With r2SCAN+rVV10, we obtain for an N atom (in a molecule with no bond to the surface; bonded to 2 C and Zr; accepting an H bond from N; one of 4 alike) of intact adsorbed Zr(NMe2)4 on β-Si₃N₄(0001) surface with 6.0 NH₂ and 6.0 NH groups per nm² (coverage 0.67 per nm²) a d(N–C) of 1.45 Å, a d(N–Zr) of 2.06 Å, an accepted H-bond length (H···acceptor, N donor) of 2.33 Å and a height relative to the topmost heavy atom of the surface before adsorption of 3.0 Å.